First-principles data

Task: estimate the r2SCAN+rVV10 result for RbInSe2 (rubidium indium selenide) (R-3m).
Answer: heat of formation -1.04 eV per atom

Task: estimate the r²SCAN result for ZnLuSi (I41md).
Answer: heat of formation -0.60 eV per atom

Task: estimate the r²SCAN result for Th2SbI2 (R-3m).
Answer: heat of formation -1.16 eV per atom

Q: What does GGA-PBE give for ZrNiO3 (P21/c) (spin-restricted)?
A: The heat of formation is -2.22 eV per atom.

Q: What does r2SCAN+rVV10 give for Al4Co2Cs3F21 (C2221)?
A: The heat of formation is -3.30 eV per atom.

Task: estimate the r²SCAN result for Cd2Ca (P6/mmm).
Answer: heat of formation -0.36 eV per atom

Task: estimate the r²SCAN result for PtFe2 (I41/amd).
Answer: heat of formation -0.22 eV per atom

Q: What does GGA-PBEsol give for CuPtSc (Cmcm)?
A: The heat of formation is -0.80 eV per atom.

Task: estimate the r²SCAN result for Cs2AgBaCl6 (Fm-3m).
Answer: heat of formation -1.91 eV per atom

Task: estimate the GGA-PBE result for Nb3CrSe6 (P6322).
Answer: heat of formation -0.85 eV per atom

Q: What does GGA-PBE give for BaB2OF6 (C2/c)?
A: The heat of formation is -3.15 eV per atom.

Task: estimate the r²SCAN result for ordered Na0.5Li0.5CoN (P-4m2).
Answer: heat of formation -0.08 eV per atom